DFT results

## orthorhombic Ir1 Pt1 Ru1 V1 (space group Pmmm)
MACE-MPA-0 (machine-learned potential) results
lowest ω_opt(Γ) (< 0 if imaginary): 98.89 1/cm

## orthorhombic Ba1 Ga2 In2 Sc4 Sr1 (space group Amm2)
PBEsol results
lowest ω_opt(Γ) (< 0 if imaginary): 53.98 1/cm

## tetragonal Ag8 Al1 (space group I4/mmm), (110) in-plane biaxial strain of +3%
SevenNet-l3i5 (machine-learned potential) results
lowest ω_opt(Γ) (< 0 if imaginary): 62.81 1/cm

## rhombohedral F6 Mn1 Rh1 (space group R3̄), same cell size and shape as CoRhF₆
r2SCAN results
remark: doubtful: the run may have ended in a false, metastable or unconverged electronic or spin state
lowest ω_opt(Γ) (< 0 if imaginary): -1318 1/cm

## MgCd2ZnS4 (space group R3m)
PBEsol results
lowest ω_opt(Γ) (< 0 if imaginary): 35.42 1/cm
average high-frequency dielectric constant: 5.657
zero-frequency electronic refractive index (directional average): 2.378

## CuMn2InS4 (space group I-42m), on the lattice of CuMn2InSe4
B3LYP results
lowest ω_opt(Γ) (< 0 if imaginary): 12.97 1/cm

## tetragonal Ag2 Al1 Pd2 (space group I4/mmm), [100], [001] shear strain component = +3%
PBEsol results
lowest ω_opt(Γ) (< 0 if imaginary): 83.74 1/cm

## trigonal Al2 As1 Ga2 Sb3 (space group P3m1), (112̄0) in-plane biaxial strain of -1%
PET-MAD-S 1.6 (machine-learned potential) results
lowest ω_opt(Γ) (< 0 if imaginary): 41.25 1/cm

## VRu2Mg (space group Fm-3m), at 10 GPa
PET-MAD-S 1.6 (machine-learned potential) results
lowest ω_opt(Γ) (< 0 if imaginary): 215.2 1/cm

## cubic Co1 Cu1 Mo6 (space group Pm3̄)
MACE-MPA-0 (machine-learned potential) results
lowest ω_opt(Γ) (< 0 if imaginary): 101.2 1/cm

## TiSeHI (space group R3m)
HSE06+D3 results
lowest ω_opt(Γ) (< 0 if imaginary): 111.0 1/cm

## K2Li2SnTe4 (space group C222)
PET-OMat-S+D3(BJ) (machine-learned potential) results
lowest ω_opt(Γ) (< 0 if imaginary): 34.90 1/cm

## orthorhombic Ca1 Cu1 (space group Cmcm), same cell size and shape as SrCu
PBEsol results
lowest ω_opt(Γ) (< 0 if imaginary): 100.5 1/cm
total EPC strength λ: 0.229
conduction-electron mean free path at room temperature: 14.83 nm

## rhombohedral Bi1 Ca1 I1 Mg1 (space group R3̄m)
r²SCAN+D3(BJ) results
lowest ω_opt(Γ) (< 0 if imaginary): 34.02 1/cm

## tetragonal F4 La2 Se2 Sr1 (space group I4/mmm)
PBEsol results
lowest ω_opt(Γ) (< 0 if imaginary): 65.87 1/cm

## rhombohedral Mg4 S5 Zn1 (space group R3m)
SevenNet-l3i5 (machine-learned potential) results
lowest ω_opt(Γ) (< 0 if imaginary): 46.70 1/cm

## monoclinic Ac3 Cs2 K1 Te6 (space group C2/m)
r2SCAN results
lowest ω_opt(Γ) (< 0 if imaginary): 44.19 1/cm
average high-frequency dielectric constant: 5.033
zero-frequency electronic refractive index (directional average): 2.244

## SrAuZn2Ga (space group Imm2)
PBEsol results
lowest ω_opt(Γ) (< 0 if imaginary): 59.46 1/cm

## monoclinic Cs1 N1 O2 (space group C2)
SevenNet-0+D3(BJ) (machine-learned potential) results
lowest ω_opt(Γ) (< 0 if imaginary): 85.49 1/cm

## Ga4PAs2Sb (space group P-42m)
PBEsol results
lowest ω_opt(Γ) (< 0 if imaginary): 66.46 1/cm
lattice thermal conductivity (κ_xx + κ_yy + κ_zz)/3 at room temperature: 23.73 W/(m·K)
κ_L (⊥ c, 300 K): 23.02 W/(m·K)
κ_L,c(300 K): 25.16 W/(m·K)
average κ_L at room temperature (isotopically pure): 24.16 W/(m·K)

## rhombohedral Cs1 O3 Rb1 Sn2 (space group R3̄m), at a pressure of 4.5 GPa
r2SCAN results
lowest ω_opt(Γ) (< 0 if imaginary): 74.89 1/cm

## tetragonal Cu3 Nb1 Ru3 Ta1 (space group P4mm)
PET-OMAD-S (machine-learned potential) results
lowest ω_opt(Γ) (< 0 if imaginary): 102.0 1/cm

## tetragonal Au1 Mo1 Zr2 (space group P4/mmm), [100], [001] shear strain component = +2.25%
HSE06 results
lowest ω_opt(Γ) (< 0 if imaginary): 97.43 1/cm

## rhombohedral Ca1 Cl6 Ge1 Na2 (space group R3), at a pressure of 1 GPa
r2SCAN results
lowest ω_opt(Γ) (< 0 if imaginary): 81.16 1/cm
average high-frequency dielectric constant: 3.157
zero-frequency electronic refractive index (directional average): 1.777
birefringence Δn (n_e − n_o): 0.004